DFT results

Q: What does DD-PBE0 on HSE06 geometries give for Hf on La's site next to Hf on La's site in hexagonal La2O3 [P-3m1] (charge -1, spin 1/2, about C1 symmetry, nucleus: La with 7 O at 2.29 to 2.66 Å, 6.62 Å from the atom with the most spin) (remark: this charge is never the stable one; the cell is far too small for this state; the isotropic part lacks core polarization)?
A: The ¹³⁹La isotropic hyperfine coupling constant is 22.8 MHz and the axial component T of the ¹³⁹La A-tensor (A∥ = a_iso + 2T) is -0.42 MHz.